First-principles data

GGA-PBE gives a neutral Si vacancy (VSi) in titanium orthosilicate (Cmmm) (biaxial ε<sub>∥</sub> = -2%, (001) plane in the ordered lattice's basis, cell size 24 atoms, μ<sub>i</sub> at pure-element values) a formation energy of 12.32 eV.
GGA-PBE gives a freestanding sheet of ordered W<sub>0.5</sub>Mo<sub>0.5</sub>O<sub>2</sub> (Cm) (2L) an E<sub>vac</sub> − E<sub>VBM</sub> of 6.37 eV.